Simulation summary

## monoclinic hafnium oxide, Hᵢ–La_Hf center, energetically preferred configuration in each charge state
DD-r²SCAN results
remark: the supercell may bias an open shell's anisotropy; not checked against measurements
minimum eigenvalue of the elastic dipole tensor P(q = +1), electron chemical potential at the VBM (positive for a defect that expands the host): 10.9 eV
median eigenvalue of Pij for q = +1 and EF = Ev (positive = lattice expansion): 19.5 eV
largest elastic dipole eigenvalue at charge +1, Fermi energy at the valence-band maximum (positive if the lattice expands): 30.2 eV

## Ta2N (P-31m), Cr migration by the vacancy mechanism, on Ta's site, paired with a vacancy of Ta
optB86b-vdW on r²SCAN geometries results
m_Cr, lowest-energy state: 1.20 μB

## oxygen vacancy near the a-HfO₂/a-SiO₂ interface, 0.8 Å into the a-SiO₂ from interface 1
TASK results
remark: one site in one model; a metastable level in HSE06; a lower state of another sort isn't counted; the same calculation in HSE06 missed its lab check
(-1/-2) charge transition level above the VBM of amorphous HfO₂: 4.39 eV

## Ti(CH3)Cl3 adsorbed on Al-terminated Al3Ti(110) precovered with 7.1 CH3 per nm², 1.4 nm² cell
rev-vdW-DF2 results
remark: an adsorbed state may be short-lived; the layer has a lower arrangement that the search missed; the search may have missed a lower arrangement of the layer; the layer is metastable
length of the Ti–C bond in the adsorbed state: 2.04 Å
length of the C–H bond in the adsorbed state: 1.10 Å
length of the Ti–Cl bond in the adsorbed state: 2.19 Å

## gas-phase ligand exchange Cu(P(CH3)3)Cp + Al(CH3)3 → Cu(P(CH3)3)(CH3) + Al(CH3)2Cp
r²SCAN-D4//ωB97X-D3(BJ) results
remark: not checked against measurements
enthalpy of the singlet transition state for step 1 of 2 relative to the separated reactants at 298 K: -30.6 kJ mol⁻¹

## amorphous indium zinc oxide with an atomic In:Zn ratio of 2:1, Zn atom (bonded to 5 O; 2.36 Å from the defect) at interstitial H (charge -1; as a hydroxyl; nearest metals Zn at 2.4 Å, Zn at 2.5 Å, Zn at 2.5 Å, Zn at 2.6 Å and In at 3.0 Å)
r²SCAN results
remark: such values missed their lab check; a learned potential made the glass; it may ionize in a larger cell; metals trap two of the electrons, and in HSE06 such forms are almost never as stable as charge +1
⁶⁷Zn quadrupolar coupling constant C_Q: -11.5 MHz
electric field gradient asymmetry parameter: 0.55

## a free-standing (001) film of 6 cation layers cut from monoclinic (P21/c) ZrO2, 2×1 cell, bare, doped with 2 Sm for Zr and 1 O vacancy per 54 Å² cell, dopants in the second cation layer
r²SCAN+rVV10 results
remark: not checked against measurements; includes a lasting rearrangement of the host; the k-mesh can miss a band edge; 4f levels left out
ionization potential (IP) at the face nearest the dopants: 7.59 eV
ionization energy at the surface far from the dopants: 8.12 eV
EA (surface nearest the dopants): 3.39 eV
far-side electron affinity: 3.91 eV
calculated electronic band gap (counting any surface states): 4.20 eV

## the reaction 2 NiCp2(g) + 3 Al(CH3)3(g) + 13/2 H2(g) → Ni2Al3(s) + 4 CpH(g) + 9 CH4(g)
ωB97M(2) with measured sublimation enthalpies and rev-vdW-DF2's formation energy of the solid results
remark: the same calculation in ωB97M-V missed its lab check
ΔH_298K for the reaction: -7.94 eV